Mo3Zn2N (space group P4132) by DFT-r2SCAN -> quadrupole coupling size (Zn) 6.49 MHz, highest NQR line (Zn) 1.95 MHz, field gradient Vzz (N) -0.43 ×10²¹ V/m², field gradient's asymmetry (N) 0.00, quadrupole coupling size (N) 0.212 MHz, highest NQR line (N) 0.159 MHz
As3Co2Mn3Rh (space group Amm2) by DFT-r2SCAN -> magnetisation 0.91 T, spin polarisation at Fermi level -22 %
EuGa2Al2 (space group I4/mmm) by r²SCAN+U -> mean spins with what they induce (Eu) 7.1 μB
Cr2Rb3S6Sc (space group C2/m) by DFT-r2SCAN -> site moments (Cr) 2.85 μB
CsLiTe2Zn (space group I-4m2) by r²SCAN+rVV10 -> electron effective mass 0.24 m_e
Mg3ScZr2 (space group C2/m) by DFT-r2SCAN -> unscreened plasma energy of free electrons 2.70 eV, least unscreened plasma energy over polarisations 2.29 eV, lowest plasmon 13.07 eV, plasmonic quality −ε1/ε2 at 633 nm 0.35, sunlight absorbed by an opaque piece 35 %, daylight through a 10 nm film 22 %
Ge2LaRu2Sr (space group P4mm) by DFT-r2SCAN (remark: metallic, and in good metals electrons carry most of the heat) -> electronic thermal conductivity by Wiedemann Franz at 300 K 9.4 W/(m K), bulk over shear modulus 1.54, longitudinal sound speed 3.84 km/s, transverse sound speed 2.26 km/s, mean sound speed 2.51 km/s, Debye temperature 263 K, minimum lattice thermal conductivity 0.58 W/(m K)
Ag2AlY6 (space group Immm) by DFT-r2SCAN -> volume 27.6 Å³/atom
GdFe2B2 (space group I4/mmm) by DFT-r2SCAN -> magnetic moment 0.84 μB/atom
Y2MgSe4 (space group Pnma) by r²SCAN+rVV10 -> hole mass (along a) 0.36 m_e, hole mass (along b) 0.79 m_e, hole mass (along c) 1.2 m_e
LaPd2 (space group P6/mmm) by DFT-r2SCAN -> quadrupole coupling size (Pd) 130 MHz, highest NQR line (Pd) 39.1 MHz
AuLa2Mg4Rh (space group Amm2) by DFT-r2SCAN -> reflectance (450 nm) 58 %, reflectance (550 nm) 59 %, reflectance (633 nm) 58 %, reflectance (650 nm) 58 %